First-principles data

C<sub>4</sub>H<sub>24</sub>B<sub>2</sub>MgN<sub>4</sub> (P2<sub>1</sub>2<sub>1</sub>2)
functional: r2SCAN+rVV10
Bader volume averaged over N sites: 14.1 Å^3
Bader volume averaged over H sites: 6.8 Å^3
Bader volume averaged over Mg sites: 5.2 Å^3
Bader volume averaged over B sites: 3.8 Å^3
Bader volume averaged over C sites: 7.7 Å^3

Os<sub>2</sub>NiBa<sub>3</sub>O<sub>9</sub> (P-3m1)
functional: r2SCAN+U
Bader volume averaged over Ba sites: 20.6 Å^3
Bader volume averaged over Ni sites: 8.7 Å^3
Bader volume averaged over Os sites: 10.5 Å^3
Bader volume averaged over O sites: 11.6 Å^3